First-principles data

## the reaction Ir(chd)* → Ir(cyclo[CH2CHCHCHCHCH])* + H* on Ir(100), chd: 1,3-cyclohexadiene
rev-vdW-DF2 results
r(C···H) of the scissile bond in the transition structure: 1.59 Å
imaginary frequency of the transition state (magnitude, rigid slab): 687 cm^-1
Q_ads^TS (Bader, net): -0.05 e
ΔZPE‡ (forward): -0.21 eV